First-principles data

We ran RPBE on a sheet of HfTe5 (space group Cmcm) (1 layer) and found that its work function is 4.21 eV. We ran PBE+D3(BJ) on the (10-11) surface of rhombohedral Sb (space group R-3m) (10.8 Å film) (remark: doubtful) and found that its work function is 4.57 eV. When Sb (rhombohedral, R-3m) is measured, the work function is 4.55 eV. We ran DFT-PBE on the (001) surface of Zr2N (space group P42/mnm) (4.9 Å film) and found that its work function is 3.29 eV. We ran revPBE on a two-dimensional (2D) nanosheet of Sn₃SiGeC₃ (space group P3m1) (layer number N = 1) (remark: doubtful) and found that its work function is 3.98 eV. We ran PBE+D3(BJ) on a two-dimensional (2D) nanosheet of In₃Te₄ (space group R-3m) (2 layers thick) and found that its work function is 4.95 eV. We ran WC on a film, in (100) orientation, of TiSi (around 10 angstroms thick, outermost silicon swapped out for aluminum) and found that its work function is 3.01 eV. We ran DFT-PBEsol on Ti substituting for Hf (Ti_Hf) in a sheet of HfPtSe₂Te₂ (on 1 of 6 sublattice sites) (remark: doubtful) and found that its work function is 4.35 eV. We ran DFT (LDA) on a sheet of SiTe2 (space group P-3m1) (2 layers) and found that its work function is 5.04 eV. When a film, in (100) orientation, of NaGa₄ (around 8 angstroms thick, outermost gallium swapped out for silicon) is calculated with DFT-r2SCAN, the work function is 3.39 eV. When the (010) surface plane of IrPtGeSi (space group Pmc2₁) (12.2 Å thin film) is calculated with DFT (LDA), the work function is 4.95 eV. We ran DFT-PBEsol on a neutral Sb monovacancy (V_Sb) (site 1 of 2) in a sheet of GeSb₂Te₄ (cell size N_atoms = 28) (remark: doubtful) and found that its work function is 4.90 eV. When a two-dimensional (2D) nanosheet of Fe₂SSe (space group P4mm) (layer number N = 1) is calculated with rev-vdW-DF2 (remark: doubtful), the work function is 4.99 eV. When the (100) surface plane of CoPd (space group Pmmn) (6.6 Å thin film) is calculated with DFT-PBEsol, the work function is 4.56 eV. When the (001) surface of Pt (space group Fm-3m) (5.9 Å film) is calculated with DFT-PBE, the work function is 5.51 eV. Measurements on Pt (fcc, Fm-3m) find a work function of 5.65 eV (298 K). When the (101) surface plane of Ni₂B (space group I4/mcm) (4.9 Å thin film) is calculated with DFT (LDA), the work function is 5.18 eV. We ran DFT-PBEsol on the (11-20) surface plane of SnC (space group P3m1) (7.1 Å thin film) and found that its work function is 4.28 eV. We ran RPBE on the (110) surface plane of TiCo₂Hg (space group Fm-3m) (4.3 Å thin film) and found that its work function is 3.42 eV. When the (11-20) surface of La2Au2SnAs (space group P-6m2) (9.4 Å film) is calculated with DFT-PBE, the work function is 3.75 eV. We ran PBE+D3(BJ) on the (101) surface plane of CuO (space group P4₂/mmc) (10.2 Å thin film) and found that its work function is 5.39 eV. Measurements on CuO (C2/c) find a work function of 5.34 eV (photoelectric threshold of semiconductor, surface possibly not fully clean). We ran revPBE on the (10-10) surface plane of AuAg (space group R-3m) (5.1 Å thin film) and found that its work function is 4.71 eV. We ran DFT-r2SCAN on the (010) surface of PtPdGeSi (space group Pmc21) (6.1 Å film) and found that its work function is 4.27 eV. When the (110) surface plane of Ru₂HgSi (space group P4/mmm) (8.3 Å thin film) is calculated with DFT-PBEsol, the work function is 4.83 eV. We ran optB86b-vdW on a two-dimensional (2D) nanosheet of Mo₄STe₇ (space group Pm) (layer number N = 1) (remark: doubtful) and found that its work function is 4.54 eV. When the (11-20) surface plane of TiHfCN (space group R3m) (6.3 Å thin film) is calculated with DFT-PBEsol, the work function is 3.50 eV.